Computed values

According to transition-state theory on r²SCAN+rVV10, dicarbonyl(cyclopentadienyl)cobalt adsorbed on a full inhibitor layer of butanethiol (bound by BuSH → C4H9S* + ½ H2; 5.7 per nm²), less one molecule per cell, on Ru (0001), bare (surface cell area 1.57 nm²) (remark: not checked against measurements; it binds more strongly between the inhibitors; rates may be too high at low temperature; with estimated vibrations) has a Arrhenius activation energy of molecular desorption (250 °C) of 0.53 eV, a log10 of the prefactor of molecular desorption in s⁻¹ (250 °C) of 17.2, a log10 of the rate constant of molecular desorption in s⁻¹ (150 °C) of 10.8, a log10 of the rate constant of molecular desorption in s⁻¹ (250 °C) of 12.0 and a log10 of the rate constant of molecular desorption in s⁻¹ (350 °C) of 12.9.

According to r2SCAN, a Ga atom (bonded to 4 O; 3.72 Å from the defect) (the higher in shift of 2 such) at an O vacancy (charge 0; the missing O was bonded to 3 In and 1 Ga; nearest metals In at 1.3 Å, Ga at 2.0 Å, In at 2.4 Å, In at 2.5 Å and Zn at 3.1 Å) in amorphous In-Ga-Zn oxide (In:Ga:Zn = 1:2:1) (remark: not checked against measurements; a learned potential made the glass; with the core hole its sign may differ) has an initial-state Ga 1s binding-energy shift (relative to its element's mean in the defect-free film) of 0.24 eV and an initial-state Ga 1s binding-energy shift (relative to the same atom without the defect) of 0.53 eV.

According to transition-state theory on ωB97M-V//r²SCAN+rVV10, the reaction O-H* + InMe3 → O-InMe2* + CH4 (InMe3 = trimethylindium) on amorphous HfO2 with 6.7 OH per nm² (1.19 nm² cell, gas at 10 Pa) (remark: r2SCAN+rVV10 missed its lab check on sticking probabilities; one patch of a glass that a learned potential made) has a Arrhenius activation energy of the reaction from the adsorbed state (250 °C) of 0.56 eV, a log10 of the rate constant of the reaction from the adsorbed state in s⁻¹ (250 °C) of 7.1, a log10 of the reverse rate constant in s⁻¹ (250 °C) of -0.7 and a log10 of the reaction probability per collision (250 °C) of -0.3.

At the rev-vdW-DF2 on r²SCAN+rVV10 geometries level, one HF molecule in amorphous silicon oxycarbide with 9% C and no H (modelled as Si42C10O64) (remark: not checked against measurements; the glass is a bond-switching model; for the intact gas, which may also react with the glass) shows a solution energy at the lowest site (from the free gas, negative if bound, median over 5 cells) of -0.49 eV.

At the r²SCAN+rVV10 level, one Br atom on defective freestanding ML h-BN (single V_N) (at the top of the barrier to passing through, sides of the relaxed defect inequivalent, one called upper) shows a harmonic wavenumber of the guest with the sheet held still (highest mode) of 352 cm-1, a harmonic wavenumber of the guest with the sheet held still (2nd highest mode) of 313 cm-1 and a harmonic wavenumber of the guest with the sheet held still (3rd highest mode, negative if imaginary) of -100 cm-1.

According to r²SCAN+rVV10, bis(cyclopentadienyl)dimethylhafnium adsorbed on a full inhibitor layer of acetic acid (bound by AcOH → C2H3O2* + ½ H2; 7.4 per nm²), less one molecule per cell, on W (110), bare (surface cell area 1.48 nm²) (remark: not checked against measurements) has a molecular adsorption energy (negative if bound) of -0.49 eV.

At the HSE06 level, H on O's site in a stack of amorphous SiO2 between Ru(0001) electrodes with 1.1 more O per nm² (1.3 Å from the electrode's outer plane at interface 1, at a site bonded to 1 Ru + 1 Si, 10.5×10¹³ per cm²) (remark: one site in one model; the defect moves or rebonds away from this site; run without spin) shows a number of Bader electrons that the electrode gains from the defect of 0.35 and a Bader charge of the H atom of -0.26 e.

At the PBE0-D3(BJ)/SMD//B3LYP-D4 with 12 explicit outer waters level, the reaction [VO2(OH)2]⁻ + HF ⇌ [VO2F(OH)]⁻ + H2O in aqueous solution (remark: not checked against measurements, and ωB97M-V/SMD's mean absolute error on binding constants is 1.8 log units) shows a log10 of the equilibrium constant at 25 °C of 3.5.

At the r2SCAN level, diffusion of interstitial F in tantalum carbide (space group Fm-3m) (in its equilibrium configuration F kicks out a host C and occupies its site, at the rate-limiting transition state for 3D diffusion, F coordinated by 1 C and 3 Ta, host C displaced off-lattice) (remark: rough, from a coarse k-mesh) shows a relaxation volume of 13.5 Å³.

At the ωB97M-V//ωB97X-D3(BJ) level, the gas-phase dissociation GeH2(py)⁻ → GeH(py) + H⁻ (py: pyridine) (remark: not checked against measurements) shows a dissociation energy at 0 K of 2.77 eV.

According to r²SCAN+rVV10//rev-vdW-DF2, the reaction CN* → C* + N* on Rh(111) precovered with 5.0 CH3C per nm² (1.01 nm² cell) (remark: not checked against measurements; the slab's lower magnetic state isn't used) has a reaction energy (each species adsorbed separately) of -0.16 eV.

At the rev-vdW-DF2 level, CH2NH2 adsorbed on the Ni(111) surface shows a shortest bond from adsorbate C to surface Ni of 1.95 Å, a shortest bond from adsorbate N to surface Ni of 1.97 Å, a C-H bond length within the adsorbate of 1.10 Å, a C-N bond length within the adsorbate of 1.47 Å and a N-H bond length within the adsorbate of 1.02 Å.

At the ωB97M-V//ωB97X-D3(BJ) level, the gas-phase ion-pair formation e⁻ + LaH(vinyl)2 → LaH(vinyl)⁺ + C2H3⁻ + e⁻ (remark: not checked against measurements) shows a thermochemical threshold energy at 0 K of 7.89 eV.

According to HSE06, a Si vacancy in sinoite (disilicon dinitride oxide) (charge +1, spin 1/2, about C1 symmetry, nucleus: Si with 1 O at 1.62 Å and 3 N at 1.71 to 1.74 Å, 3.49 Å from the atom with the most spin) (remark: the state is in doubt; the isotropic part lacks core polarization) has an isotropic ²⁹Si hyperfine coupling a of 7.16 MHz and an axial ²⁹Si hyperfine coupling b (A∥ = a + 2b) of -0.31 MHz.

According to scalar-relativistic LDA, a free pair of neutral scandium and nickel atoms (lowest state identified, atoms colliding head-on, vs. initial relative kinetic energy) (remark: not checked against measurements) has a distance of closest approach (at 1000 eV) of 0.509 Å and a distance of closest approach (at 3000 eV) of 0.3437 Å.

At the HSE06 ΔSCF on r²SCAN geometries level, a Zn atom (neighbours O at 1.94, 1.98, 1.99 and 2.14 Å; nearest metal Zn at 2.78 Å; 3.58 Å from the defect) at an O vacancy (charge +2; the missing O was bonded to 1 In, 1 Ga and 2 Zn; nearest metals Ga at 1.9 Å, In at 2.4 Å, Zn at 2.4 Å, Zn at 2.9 Å and Zn at 3.0 Å) in amorphous In-Ga-Zn oxide (In:Ga:Zn = 3:1:2) (remark: not checked against measurements; a learned potential made the glass; includes a lasting rearrangement of the glass; without the cell's charged background, about 0.2 eV higher per unit of positive charge) shows a core-level Zn 2p binding-energy shift (relative to its element's mean in the defect-free film) of 0.48 eV.